First-principles data

D019 MoCo3 by r2SCAN => density of states within about 0.4 eV of the Fermi level 0.712 states/eV per atom, spin polarisation near the Fermi level 8.23 %, largest spin moment on one atom 0.671 μB